Calculated properties

Compound & System & Theory & Remark & Surface stress f along the 6.51 Å cell axis (f > 0 for tension) [N/m] & Surface stress in the in-plane direction orthogonal to the 6.51 Å edge of the surface cell (positive values tensile) [N/m] & Absolute shear surface stress along the 6.51 Å lattice vector [N/m] \\
\hline
substrate-free (100) slab of 6 cation planes cut from body-centered tetragonal ZnO (space group P42/mnm) & 2 HF adsorbed per side per 36 Å², (2×1) surface unit cell, indices of the 5.5 × 5.5 × 3.3 Å bulk cell & r²SCAN+rVV10 & not checked against measurements & 0.49 & 0.86 & 0.00 \\